Calculated properties

| Crystal | Symmetry | Case | Theory | Remark | EB(Mg 2p) − EB(Mg 2p, perfect crystal) [eV] |
|---|---|---|---|---|---|
| MgO | Fm-3m | Au on Mg's site, charge -1, atom: Mg with 6 O at 1.93 to 2.12 Å, 4.3 Å from the defect | PBEsol ΔSCF on r2SCAN geometries | such values missed their lab check, which had only other elements; the frozen core may make Mg's shifts 10 to 20% too large | -0.71 |